Calculated properties

Hf3Ga2 (P4/mbm), +3% biaxial strain in the (001) plane, other dimensions held | DFT-PBEsol | electronic density of states near the Fermi level (within about 0.2 eV) 1.073 states/eV per atom | ΔE vs. the undeformed cell 28.44 meV per atom | mean in-plane stress (negative in compression) 7.427 GPa
ZrNb2Si3Ge3 (C2) | rev-vdW-DF2 | electronic density of states near the Fermi level (within about 0.2 eV) 0.243 states/eV per atom
trigonal Ag2CaC2O6 (P-3, trigonal) | mBEEF | electron effective mass 0.66 mₑ
tetragonal Cu2YAs2Te2O4 (I4/mmm, tetragonal) | r2SCAN+D3(BJ) | electronic density of states near the Fermi level (within about 0.4 eV) 0.181 states/eV per atom